Calculated properties

[GGA-PBEsol] La2PdAgGe2 (space group P-6m2): formation energy = -0.79 eV per atom
[r2SCAN+rVV10] Au1 Cu1 S3 Se1 (space group P21/m, monoclinic), (001) facet, 22.9 Å film: electron affinity = 4.67 eV
[r²SCAN] Bi8 O3 S9 (space group P1, triclinic) (remark: doubtful: it includes the strain energy of another functional's geometry): energy of mixing from Bi2O3 and Bi2S3 in the P31c structure = 15.75 meV/atom
[GGA-PBEsol] Ag1 La1 O1 Se1 (space group P4/nmm, tetragonal): elastic constant C13 = 54.59 GPa, elastic constant C33 = 87.32 GPa, elastic constant C44 = 36.49 GPa, Poisson's ratio (Hill average) = 0.287, longitudinal speed of sound in a polycrystal = 4.169 km/s, transverse speed of sound in a polycrystal = 2.277 km/s